Calculations on C$_{20}$H$_{30}$N$_{8}$O$_{8}$ (P$\bar{1}$) with r2SCAN+rVV10 yield a pressure coefficient of the band gap dE_g/dP of -210 meV/GPa, a calculated volume deformation potential of the band gap a$_{V}$ of 2.18 eV, a calculated V(∂E$_{g}$^dir/∂V) of 1.99 eV and a modulus of hydrostatic compression of 10.4 GPa.
With r2SCAN+rVV10, we obtain for Tl$_{9}$CmTe$_{6}$ (I4/m) a mean Bader charge on thallium atoms of 0.39 e, a Bader partial charge averaged over Cm sites of 1.62 e and a mean Bader charge on tellurium atoms of -0.86 e.
Calculations on intermetallic Zr$_{6}$NiGa$_{2}$ (P$\bar{6}$2m) with DFT-r2SCAN yield a density of states at the Fermi energy of 1.07 per eV per atom.
With DFT-r2SCAN, we obtain for intermetallic Y$_{4}$ScIr$_{5}$ (P4/mmm) a per-atom electron population of the occupied Y(4d) states of 2.1, an Y 4d-band center vs. E$_{F}$ (occupied states) of -2.85 eV, a per-atom electron population of the occupied Sc(3d) states of 1.8, a Sc 3d-band center vs. E$_{F}$ (occupied states) of -2.79 eV, a per-atom electron population of the occupied Ir(5d) states of 8.1 and an Ir 5d-band center vs. E$_{F}$ (occupied states) of -2.59 eV.